Crystal, Symmetry, Method, Lowest optical phonon at the zone centre (negative if imaginary) [cm⁻¹]
ScTiRe4, F-43m, PET-OMat-S (machine-learned potential), 107.3